DFT results

According to rev-vdW-DF2, the reaction CuO(Cp)* → CuO* + (Cp)* on Cu(111) has a Cu-C bond length in the transition state (breaking bond) of 2.83 angstrom, a magnitude of the TS imaginary frequency with the slab atoms held fixed of 68 cm^-1, a q$_{ads}$(TS), net Bader charge of -0.91 e and a ZPVE correction to the forward barrier height of -0.03 eV.
At the rev-vdW-DF2 level, Cu(CF$_3$C(O)CC(CF$_3$)O)* ⟶ Cu* + CF$_3$C(O)CC(CF$_3$)O* over the mixed Al/Cu termination of θ-phase CuAl$_2$(101) (remark: an earlier saddle may be higher) shows a Cu-C bond length in the transition state (breaking bond) of 2.82 angstrom, a magnitude of the TS imaginary frequency with the slab atoms held fixed of 23 cm^-1, a q$_{ads}$(TS), net Bader charge of -2.57 e and a ZPVE correction to the forward barrier height of 0.01 eV.